Calculated properties

Compound	Symmetry	Case	Method	Remark	Substitution energy E_sub [eV]
lithium iron tin oxide (LiFeSn2O6)	#15	Ru substitutional on Fe (Ru_Fe), 1 in 4	r2SCAN+rVV10	not the ground state; doubtful: it includes the strain energy of another functional's geometry	2.41